In2GaAl3As6 (P3m1, trigonal), V_As⁰ (site 2 of 6), 36-atom host supercell by r2SCAN+rVV10 (remark: doubtful) -> total magnetic moment per cell 0.333 μ_B, maximum local spin moment 0.036 μ_B
ZrIn3 (I4/mmm) by HSE06 -> calculated bandgap energy 0.00 eV
In2CrTeO8 (Cmmm, orthorhombic), Br_O (next to 1 Cr), on 1 of 16 sublattice sites by r2SCAN -> total magnetic moment per cell 5 μ_B, maximum local spin moment 2.304 μ_B
Li2BaMnV2O8 (P-3), neutral Li vacancy, 42-atom cell by r2SCAN+rVV10 -> total magnetic moment per cell 14 μ_B, maximum local spin moment 3.954 μ_B